Relaxed structures from a DFT study of the reaction In (adatom) + Al (top layer) → In (top layer) + Al (adatom) (an adatom's exchange into the top layer) on clean AlAs(110)

They can include metastable forms and reference structures, such as a clean host or a free molecule. Learned potentials proposed many of the starting structures, and made any amorphous part.

A slab (Al30As30H12In, net moment 1 μB), relaxed in r2SCAN+rVV10 with the first 24 atoms held:
73
Lattice="12.0183 0 0 0 11.331 0 0 0 22.5" pbc="T T F"
H 0 0.912 6
H 4.006 0.912 6
H 8.012 0.912 6
H 2.003 3.366 6.041
H 6.009 3.366 6.041
H 10.015 3.366 6.041
H 0 6.578 6
H 4.006 6.578 6
H 8.012 6.578 6
H 2.003 9.031 6.041
H 6.009 9.031 6.041
H 10.015 9.031 6.041
Al 0 0 7.29
Al 4.006 0 7.29
Al 8.012 0 7.29
As 2.003 4.249 7.29
As 6.009 4.249 7.29
As 10.015 4.249 7.29
Al 0 5.665 7.29
Al 4.006 5.665 7.29
Al 8.012 5.665 7.29
As 2.003 9.915 7.29
As 6.009 9.915 7.29
As 10.015 9.915 7.29
As 4.006 1.341 9.311
As 8.015 1.345 9.322
As 12.016 1.345 9.322
Al 2.006 2.756 9.26
Al 6.006 2.756 9.26
Al 10.015 2.763 9.269
As 4.006 7.024 9.308
As 8.016 7.012 9.319
As 12.014 7.012 9.319
Al 1.996 8.43 9.271
Al 6.016 8.43 9.271
Al 10.015 8.431 9.271
As 2.004 4.172 11.28
As 6.008 4.172 11.281
As 10.015 4.158 11.307
Al 4.006 5.605 11.279
Al 8.014 5.591 11.297
Al 12.016 5.592 11.298
As 1.994 9.818 11.303
As 6.018 9.818 11.303
As 10.015 9.807 11.316
Al 4.006 11.23 11.276
Al 8.016 11.248 11.298
Al 12.014 11.248 11.298
As 4.006 1.319 13.25
As 0.005 1.353 13.308
As 8.007 1.353 13.308
Al 2.031 2.75 13.306
Al 5.981 2.75 13.306
As 0.021 7.016 13.317
As 7.991 7.016 13.317
As 4.006 7.083 13.265
Al 10.015 2.763 13.367
Al 10.015 8.429 13.401
Al 2.002 8.507 13.42
Al 6.009 8.508 13.42
Al 4.006 5.248 14.79
Al 8.043 5.158 14.854
Al 11.988 5.158 14.854
Al 0.013 10.826 14.87
Al 7.999 10.826 14.87
Al 4.006 11.123 15.183
As 2.042 4.015 15.452
As 5.97 4.015 15.451
As 10.015 3.959 15.54
As 2.016 9.71 15.544
As 5.997 9.71 15.544
As 10.015 9.671 15.517
In 4.006 2.135 16.968
